Calculated properties

triclinic Si3H3OBr7·H2O (P1, No. 1) / r2SCAN+D4 / theoretical density: 2.68 g cm⁻³ / energy above the lowest-energy combination of other phases: 132 meV/atom
rhombohedral MgMn(OH)6 (R3, No. 146) / r2SCAN+rVV10 / theoretical density: 2.94 g cm⁻³ / energy above the lowest-energy combination of other phases: 21 meV/atom / atomization energy per atom: 4.17 eV/atom
triclinic C6Cl6 (P-1, No. 2) / r2SCAN+rVV10 / theoretical density: 2.19 g cm⁻³ / energy above the lowest-energy combination of other phases: 71 meV/atom / atomization energy per atom: 4.64 eV/atom
CoFe2GeO6 (R3) / r2SCAN+U / theoretical density: 5.63 g cm⁻³ / energy above the lowest-energy combination of other phases: 20 meV/atom
Li2Rh (Fm-3m) / r²SCAN / theoretical density: 4.10 g cm⁻³ / energy above the lowest-energy combination of other phases: 627 meV/atom / atomization energy per atom: 2.37 eV/atom / DOS at the Fermi level: 0.58 per eV per atom
Na2SiO3 (C2/m) / r²SCAN / theoretical density: 3.57 g cm⁻³ / energy above the lowest-energy combination of other phases: 241 meV/atom / atomization energy per atom: 4.87 eV/atom; vs lab value: Na2SiO3 (Cmc21): density 2.614 g/cm³
monoclinic Cd(OCN)2 (C2/m, No. 12) / r2SCAN+rVV10 / theoretical density: 3.37 g cm⁻³ / energy above the lowest-energy combination of other phases: 151 meV/atom / atomization energy per atom: 5.16 eV/atom
tetragonal KBaCu4O4 (I-4m2, No. 119) / PBEsol / theoretical density: 5.13 g cm⁻³ / DOS at the Fermi level: 0.71 per eV per atom
monoclinic ZrMoI7 (C2/m, No. 12) / r2SCAN+rVV10 / theoretical density: 4.97 g cm⁻³ / energy above the lowest-energy combination of other phases: 19 meV/atom / atomization energy per atom: 3.20 eV/atom
rhombohedral RbEuO2 (R-3m, No. 166) / r²SCAN / theoretical density: 6.23 g cm⁻³ / energy above the lowest-energy combination of other phases: -138 meV/atom / atomization energy per atom: 4.66 eV/atom
triclinic LiMoNF5 (P-1, No. 2) / r²SCAN / theoretical density: 3.04 g cm⁻³ / energy above the lowest-energy combination of other phases: 9 meV/atom / atomization energy per atom: 4.53 eV/atom
orthorhombic AgVF7 (Cmcm, No. 63) / r2SCAN+U / theoretical density: 3.32 g cm⁻³